ferroelectric orthorhombic HfO2, (Al_Hf + Al_Hf) complex, charge -1, spin 1/2, about C1 symmetry, nucleus: Hf with 7 O at 2.05 to 2.33 Å, 3.48 Å from the atom with the most spin / r²SCAN on HSE06 geometries (remark: this charge is never the stable one; the electron may be partly the host's own; the isotropic part lacks core polarization) / ¹⁷⁷Hf Fermi contact hyperfine interaction -6.03 MHz / dipolar ¹⁷⁷Hf hyperfine coupling constant T (A∥ = a_iso + 2T) 0.26 MHz
α-Al2O3, Cu_i center, net spin 2 μB at charge +3 and 1 μB at charge +2 / r2SCAN meta-GGA (remark: such values missed their lab check) / lattice relaxation energy in charge state +3, starting from the relaxed structure of charge state +2 1.04 eV / Huang–Rhys factor in charge state +3, starting from the geometry of charge state +2 14 / accepting-mode phonon energy ħΩ for charge state +3, along the +3/+2 configuration coordinate 64 meV / lattice relaxation energy in charge state +2, starting from the relaxed structure of charge state +3 1.19 eV / Huang–Rhys factor in charge state +2, starting from the geometry of charge state +3 16 / accepting-mode phonon energy ħΩ for charge state +2, along the +3/+2 configuration coordinate 67 meV
(101) surface of α-cristobalite SiO2 with 4.9 Q³ silanols/nm², band of the skeletal bend at B bonded to two Cl and O (one mode per cell) at the reacting site after the step O-H* + BCl3 → O-BCl2* + HCl, 1.6 nm² cell / rev-vdW-DF2 (remark: such values missed their lab check in r2SCAN+rVV10; the product may have lower forms; less sure, as it couples to atoms that were held) / harmonic vibrational wavenumber ν̃ 480 cm⁻¹